## Br2 F2 Li1 Sb1(100) slab (No. 31), 3.9 Å film
DFT-PBEsol results
mean distance to the nearest neighbour: 2.146 Å
distance between the film's outermost nuclei: 3.216 Å
shortest distance between two atoms: 1.838 Å

## ordered NiSe0.5S0.5(11-20) slab (No. 187), 5.4 Å film
DFT-PBE results
mean distance to the nearest neighbour: 2.286 Å
distance between the film's outermost nuclei: 3.719 Å
shortest distance between two atoms: 2.250 Å

## Al2 Ga1 Li3 O6(100) slab (No. 12), 13.0 Å film
DFT-PBEsol results
mean distance to the nearest neighbour: 1.900 Å
distance between the film's outermost nuclei: 11.61 Å
shortest distance between two atoms: 1.692 Å

## Al4 Cu1 Ir1(100) slab (No. 97), 9.0 Å film
DFT-PBEsol results
mean distance to the nearest neighbour: 2.470 Å
distance between the film's outermost nuclei: 7.875 Å
shortest distance between two atoms: 2.430 Å

## CaC2-type lutetium dicarbide(100) slab (No. 139), 3.5 Å film
DFT-PBEsol results
mean distance to the nearest neighbour: 1.657 Å
distance between the film's outermost nuclei: 2.045 Å
shortest distance between two atoms: 1.306 Å

## As3 Ga1 In2(100) slab (No. 119), 8.4 Å film
DFT-PBEsol results
mean distance to the nearest neighbour: 2.539 Å
distance between the film's outermost nuclei: 6.928 Å
shortest distance between two atoms: 2.435 Å

## C2 Si1 W1(11-20) slab (No. 156), 9.3 Å film
DFT-PBEsol results
mean distance to the nearest neighbour: 1.897 Å
distance between the film's outermost nuclei: 7.947 Å
shortest distance between two atoms: 1.812 Å

## C3 Hf1 Ta2(110) slab (No. 139), 9.0 Å film
DFT-PBEsol results
mean distance to the nearest neighbour: 2.155 Å
distance between the film's outermost nuclei: 6.862 Å
shortest distance between two atoms: 2.051 Å

## columbite-type tin dioxide(010) slab, 5.8 Å film
DFT-PBE results
mean distance to the nearest neighbour: 2.009 Å
distance between the film's outermost nuclei: 4.727 Å
shortest distance between two atoms: 1.996 Å

## Lu (P63/mmc), (0001) surface, 13.7 Å film
DFT-PBE results
mean distance to the nearest neighbour: 3.381 Å
distance between the film's outermost nuclei: 10.89 Å
shortest distance between two atoms: 3.371 Å

## Co1 Fe2 Pd1(110) slab (No. 123), 5.8 Å film
DFT-PBE results
mean distance to the nearest neighbour: 2.464 Å
distance between the film's outermost nuclei: 3.950 Å
shortest distance between two atoms: 2.372 Å

## tantalum tetratelluride (TaTe4) (No. 124), (110) surface, 18.8 Å film
DFT-PBE results
mean distance to the nearest neighbour: 2.866 Å
distance between the film's outermost nuclei: 18.06 Å
shortest distance between two atoms: 2.779 Å

## ordered Zr0.5Ti0.5Si2(010) slab (No. 38), 5.4 Å film
DFT-PBEsol results
mean distance to the nearest neighbour: 2.507 Å
distance between the film's outermost nuclei: 3.878 Å
shortest distance between two atoms: 2.383 Å

## Au1 Pd1(110) slab (No. 221), 9.1 Å film
DFT-PBE results
mean distance to the nearest neighbour: 2.775 Å
distance between the film's outermost nuclei: 6.858 Å
shortest distance between two atoms: 2.766 Å

## ordered W0.75Mo0.25Si2(010) slab (No. 71), 7.8 Å film
DFT-PBEsol results
mean distance to the nearest neighbour: 2.536 Å
distance between the film's outermost nuclei: 6.330 Å
shortest distance between two atoms: 2.522 Å

## α-quartz SiO2 (P3221), (0001) surface, 9.1 Å film
DFT-PBEsol results
mean distance to the nearest neighbour: 1.595 Å
distance between the film's outermost nuclei: 8.163 Å
shortest distance between two atoms: 1.525 Å